Computed values

DFT-HSE06 gives tetragonal Mg2AuInS4 (I-42m) (ε_biax = +3% in the (001) plane) an average electron effective mass of 0.21 m_0.